First-principles data

Within r²SCAN+rVV10, the reaction Ga-O + HF → Ga-F + H-O of one molecule with one Ga-O bond in non-crystalline InGaZnO4 (at one 1.89 Å bond picked for a low product, with the attacked Ga bonded to 5 O, and the leaving O to 2 Ga and 1 Zn at angles of 96° and 149° to the bond, in the product) (remark: a learned potential made the glass; other bonds change too; the molecule falls apart with no barrier; the attacked bond doesn't fully break) is found to have a distance from the attacked Ga to the leaving O of 2.11 Å, a distance from the attacked Ga to the molecule's F of 2.10 Å, a distance from the molecule's F to the transferred H of 3.37 Å and a distance from the leaving O to the transferred H of 1.01 Å.